Calculated properties

r²SCAN+rVV10 predicts that GaEt3 adsorbed on TiN(111), with a full layer of NH in the places of the next N (molecularly adsorbed at 1.08 per nm²) (remark: an idealized termination) has a net charge of the adsorbed species by Bader partitioning of -0.02 e and an adsorption-induced work function change of 0.15 eV.

HSE06-D3(BJ)//r²SCAN+rVV10 predicts that the etch step (*Si)GeHF2 → *SiH + GeF2(g) (GeF2 leaving) on Si(111), with one H on each top Si atom (1.15 nm² cell) (remark: r2SCAN+rVV10 missed its lab check on desorption) has a reaction energy to the separated products of 0.87 eV and an energy to desorb the gaseous product of 0.42 eV.